compound, symmetry, method, volume [Å³ per atom]
V-Fe compound V₅Fe, P4/mmm, HSE06, 12.4
Zn₃STe₂, Cmc2₁, r2SCAN, 25.2